Simulation summary

Task: estimate the r²SCAN result for Re3S4Br (P21/c, monoclinic).
Answer: principal component of the electric field gradient at the bromine site 35.7 ×10²¹ V/m², η of the EFG at Br 0.86, absolute value of the nuclear quadrupole coupling constant of bromine 266 MHz and highest nuclear quadrupole resonance frequency of bromine 149 MHz

Q: What does r2SCAN+rVV10 give for Th(HPO3)2 (P-3m1, trigonal)?
A: The principal component of the electric field gradient at the thorium site is 23.6 ×10²¹ V/m², the η of the EFG at Th is 0.00, the absolute value of the nuclear quadrupole coupling constant of thorium is 1772 MHz, the highest nuclear quadrupole resonance frequency of thorium is 532 MHz, the principal component of the electric field gradient at the hydrogen site is 1.73 ×10²¹ V/m² and the η of the EFG at H is 0.00.

Q: What does r²SCAN give for CaAg4Zn (Pmma, orthorhombic)?
A: The principal component of the electric field gradient at the calcium site is 0.44 ×10²¹ V/m², the η of the EFG at Ca is 0.87, the absolute value of the nuclear quadrupole coupling constant of calcium is 0.437 MHz, the highest nuclear quadrupole resonance frequency of calcium is 0.086 MHz, the principal component of the electric field gradient at the zinc site is 3.17 ×10²¹ V/m² and the η of the EFG at Zn is 0.74.

Task: estimate the r2SCAN+rVV10 result for K3Sc2CrSe6 (C2/m, monoclinic).
Answer: principal component of the electric field gradient at the scandium site 0.55 ×10²¹ V/m², η of the EFG at Sc 0.06, absolute value of the nuclear quadrupole coupling constant of scandium 2.92 MHz, highest nuclear quadrupole resonance frequency of scandium 0.626 MHz, principal component of the electric field gradient at the chromium site -0.33 ×10²¹ V/m² and η of the EFG at Cr 0.37

Task: estimate the r²SCAN result for Cu2ZnHfS4 (I-42m, tetragonal).
Answer: principal component of the electric field gradient at the copper site -0.73 ×10²¹ V/m², η of the EFG at Cu 0.00, absolute value of the nuclear quadrupole coupling constant of copper 3.90 MHz, highest nuclear quadrupole resonance frequency of copper 1.95 MHz, principal component of the electric field gradient at the zinc site 0.39 ×10²¹ V/m² and η of the EFG at Zn 0.00

Task: estimate the r²SCAN result for Y3Ni2 (R-3, rhombohedral).
Answer: principal component of the electric field gradient at the nickel site -4.04 ×10²¹ V/m², η of the EFG at Ni 0.70, absolute value of the nuclear quadrupole coupling constant of nickel 15.8 MHz and highest nuclear quadrupole resonance frequency of nickel 8.54 MHz

Q: What does r2SCAN+rVV10 give for Rb2NpS2Cl2 (I4/mmm, tetragonal)?
A: The principal component of the electric field gradient at the rubidium site is -2.28 ×10²¹ V/m², the η of the EFG at Rb is 0.02, the absolute value of the nuclear quadrupole coupling constant of rubidium is 7.35 MHz, the highest nuclear quadrupole resonance frequency of rubidium is 3.68 MHz, the principal component of the electric field gradient at the sulfur site is -1.82 ×10²¹ V/m² and the η of the EFG at S is 0.03.

Q: What does r²SCAN give for MnAgZn6 (P4/mmm, tetragonal)?
A: The principal component of the electric field gradient at the manganese site is 0.74 ×10²¹ V/m², the η of the EFG at Mn is 0.00, the absolute value of the nuclear quadrupole coupling constant of manganese is 5.94 MHz, the highest nuclear quadrupole resonance frequency of manganese is 1.78 MHz, the principal component of the electric field gradient at the silver site is 0.40 ×10²¹ V/m² and the η of the EFG at Ag is 0.00.

Q: What does r²SCAN give for CaNiRuP2 (I-4m2, tetragonal)?
A: The principal component of the electric field gradient at the calcium site is -0.87 ×10²¹ V/m², the η of the EFG at Ca is 0.00, the absolute value of the nuclear quadrupole coupling constant of calcium is 0.855 MHz, the highest nuclear quadrupole resonance frequency of calcium is 0.183 MHz, the principal component of the electric field gradient at the nickel site is -1.50 ×10²¹ V/m² and the η of the EFG at Ni is 0.00.

Task: estimate the r²SCAN result for LaRhGeSi (P21/m, monoclinic).
Answer: principal component of the electric field gradient at the lanthanum site 3.53 ×10²¹ V/m², η of the EFG at La 0.41, absolute value of the nuclear quadrupole coupling constant of lanthanum 17.6 MHz, highest nuclear quadrupole resonance frequency of lanthanum 3.70 MHz, principal component of the electric field gradient at the rhodium site -4.46 ×10²¹ V/m² and η of the EFG at Rh 0.88

Q: What does r2SCAN+rVV10 give for Tl2SrUS4 (P2/m)?
A: The principal component of the electric field gradient at the strontium site is 3.68 ×10²¹ V/m², the η of the EFG at Sr is 0.72, the absolute value of the nuclear quadrupole coupling constant of strontium is 27.1 MHz and the highest nuclear quadrupole resonance frequency of strontium is 4.32 MHz.

Task: estimate the r2SCAN+rVV10 result for C9H6AuClN3PS3 (P-1, triclinic).
Answer: principal component of the electric field gradient at the phosphorus site -7.39 ×10²¹ V/m², η of the EFG at P 0.08, principal component of the electric field gradient at the chlorine site 15.7 ×10²¹ V/m², η of the EFG at Cl 0.08, absolute value of the nuclear quadrupole coupling constant of chlorine 31.0 MHz and highest nuclear quadrupole resonance frequency of chlorine 15.5 MHz

Task: estimate the r²SCAN result for SrMg2 (Imma).
Answer: principal component of the electric field gradient at the strontium site 2.18 ×10²¹ V/m², η of the EFG at Sr 0.67, absolute value of the nuclear quadrupole coupling constant of strontium 16.1 MHz, highest nuclear quadrupole resonance frequency of strontium 2.58 MHz, principal component of the electric field gradient at the magnesium site -0.45 ×10²¹ V/m² and η of the EFG at Mg 0.83

Q: What does r2SCAN+rVV10 give for MgS2O6·6H2O (P-1, triclinic)?
A: The principal component of the electric field gradient at the magnesium site is -0.179 ×10²¹ V/m², the η of the EFG at Mg is 0.72, the absolute value of the nuclear quadrupole coupling constant of magnesium is 0.863 MHz, the highest nuclear quadrupole resonance frequency of magnesium is 0.239 MHz, the principal component of the electric field gradient at the sulfur site is -0.64 ×10²¹ V/m² and the η of the EFG at S is 0.43.

Q: What does r2SCAN+rVV10 give for RbCaPSe4 (P21/m, monoclinic)?
A: The principal component of the electric field gradient at the rubidium site is 2.91 ×10²¹ V/m², the η of the EFG at Rb is 0.61, the absolute value of the nuclear quadrupole coupling constant of rubidium is 9.39 MHz, the highest nuclear quadrupole resonance frequency of rubidium is 4.98 MHz, the principal component of the electric field gradient at the calcium site is 1.54 ×10²¹ V/m² and the η of the EFG at Ca is 0.81.

Q: What does r2SCAN+rVV10 give for MgPSe2S (C2/m, monoclinic)?
A: The principal component of the electric field gradient at the selenium site is 46.7 ×10²¹ V/m², the η of the EFG at Se is 0.11, the principal component of the electric field gradient at the sulfur site is 18.8 ×10²¹ V/m², the η of the EFG at S is 0.06, the absolute value of the nuclear quadrupole coupling constant of sulfur is 31.6 MHz and the highest nuclear quadrupole resonance frequency of sulfur is 15.8 MHz.

Q: What does r²SCAN give for Sr2CaPd4Sn3 (P-4m2)?
A: The principal component of the electric field gradient at the strontium site is 1.64 ×10²¹ V/m², the η of the EFG at Sr is 0.59, the absolute value of the nuclear quadrupole coupling constant of strontium is 12.1 MHz, the highest nuclear quadrupole resonance frequency of strontium is 1.96 MHz, the principal component of the electric field gradient at the calcium site is 3.43 ×10²¹ V/m² and the η of the EFG at Ca is 0.00.

Task: estimate the r²SCAN result for Pd6Ga2B (Fm-3m, cubic).
Answer: principal component of the electric field gradient at the palladium site -3.84 ×10²¹ V/m², η of the EFG at Pd 0.00, absolute value of the nuclear quadrupole coupling constant of palladium 61.3 MHz, highest nuclear quadrupole resonance frequency of palladium 18.4 MHz, principal component of the electric field gradient at the gallium site 0.00 ×10²¹ V/m² and principal component of the electric field gradient at the boron site 0.00 ×10²¹ V/m²

Q: What does r²SCAN give for AgGaAl2 (P4/mmm, tetragonal)?
A: The principal component of the electric field gradient at the aluminum site is 0.30 ×10²¹ V/m², the η of the EFG at Al is 0.00, the absolute value of the nuclear quadrupole coupling constant of aluminum is 1.08 MHz and the highest nuclear quadrupole resonance frequency of aluminum is 0.323 MHz.

Task: estimate the r²SCAN result for Ce2Ir4GeSi3 (P-4m2, tetragonal).
Answer: principal component of the electric field gradient at the germanium site -6.31 ×10²¹ V/m², η of the EFG at Ge 0.00, absolute value of the nuclear quadrupole coupling constant of germanium 29.9 MHz and highest nuclear quadrupole resonance frequency of germanium 4.99 MHz

Q: What does r2SCAN+rVV10 give for CsSrCdBr5 (C2/c, monoclinic)?
A: The principal component of the electric field gradient at the cesium site is 6.19 ×10²¹ V/m², the η of the EFG at Cs is 0.15, the absolute value of the nuclear quadrupole coupling constant of cesium is 0.514 MHz, the highest nuclear quadrupole resonance frequency of cesium is 0.110 MHz, the principal component of the electric field gradient at the strontium site is -5.96 ×10²¹ V/m² and the η of the EFG at Sr is 0.22.

Task: estimate the r²SCAN result for V2Ni2Ga (Cmmm, orthorhombic).
Answer: principal component of the electric field gradient at the vanadium site -1.70 ×10²¹ V/m², η of the EFG at V 0.11, absolute value of the nuclear quadrupole coupling constant of vanadium 2.13 MHz, highest nuclear quadrupole resonance frequency of vanadium 0.456 MHz, principal component of the electric field gradient at the nickel site -2.00 ×10²¹ V/m² and η of the EFG at Ni 0.32

Task: estimate the r²SCAN result for MgTa5Ru6 (Immm, orthorhombic).
Answer: principal component of the electric field gradient at the magnesium site -0.12 ×10²¹ V/m², η of the EFG at Mg 0.20, absolute value of the nuclear quadrupole coupling constant of magnesium 0.579 MHz and highest nuclear quadrupole resonance frequency of magnesium 0.172 MHz

Task: estimate the r2SCAN+U result for Rb2CuZnF6 (Pmmm, orthorhombic).
Answer: principal component of the electric field gradient at the rubidium site -0.58 ×10²¹ V/m², η of the EFG at Rb 0.63, absolute value of the nuclear quadrupole coupling constant of rubidium 1.86 MHz, highest nuclear quadrupole resonance frequency of rubidium 0.992 MHz, principal component of the electric field gradient at the copper site 34.0 ×10²¹ V/m² and η of the EFG at Cu 0.23